HgCd2S2Se (P3m1), (11-20) surface, 6.4 Å film by MACE-MPA-0 (machine-learned potential) -> γ_surf 0.27 J/m2
Al2Ga2PSb3 (Amm2), neutral Li interstitial, 32-atom cell by PBEsol -> greatest distance moved by any host atom 0.125 Å
HfSnSe4 (C2/m), sheet, 2 layers by PBE+D3(BJ) -> mean NN distance 2.686 Å, thickness between the outermost atoms 9.371 Å, mean layer spacing 6.166 Å
AgAl (R-3m), neutral silver antisite on the aluminum site, 32-atom supercell, Al-rich conditions by PBE -> energy of formation 0.00 eV